SevenNet-0+D3(BJ) (machine-learned potential) run on trigonal In2SSe [No. 164] finished: bulk modulus = 36 GPa
SevenNet-l3i5+D3(BJ) (machine-learned potential) run on tetragonal disodium selenide [No. 139] finished: bulk modulus = 29 GPa